DFT results

With TM, we obtain for Y3PdNiCuAl3 (P-6) a ΔHf of -0.61 eV per atom.